Within rev-vdW-DF2, Al(hfac)(CH3)2 adsorbed on Rh(100) (hfac: hexafluoroacetylacetonate) is found to have a d(Al_ads–Rh_surf), shortest of 2.50 Å, a d(C_ads–Rh_surf), shortest of 2.14 Å, a d(O_ads–Rh_surf), shortest of 2.13 Å, an Al–C bond length in the adsorbate of 2.28 Å, an Al–H bond length in the adsorbate of 2.02 Å and an Al–O bond length in the adsorbate of 1.93 Å.